Computed values

PBEsol on r2SCAN geometries gives Re on Cu's site in amorphous Cu50Ta50 (mean over sites) (remark: the same calculation in r2SCAN missed its lab check; a learned potential made the glass; only 2 sites gave a value; sites were chosen for an easy hop of the host's atom) an activation energy of the vacancy hop relative to Cu's own (barrier difference less binding) of -0.03 eV.